Calculated properties

[HSE06] O vacancy with added F near the interface of monoclinic HfO2(001) on amorphous SiO2, within monoclinic HfO2, 5.9 Å away from interface no. 1 (remark: one site in one model; not checked against measurements): binding energy (positive if bound) relative to interstitial F 3.4 Å into the monoclinic HfO2 (Fermi level at the VBM of monoclinic HfO2) = 4.07 eV, binding energy (positive if bound) relative to interstitial F 3.4 Å into the monoclinic HfO2 (Fermi level at mid-gap of monoclinic HfO2) = 4.07 eV, binding energy (positive if bound) relative to interstitial F 3.4 Å into the monoclinic HfO2 (Fermi level at the CBM of monoclinic HfO2) = 0.31 eV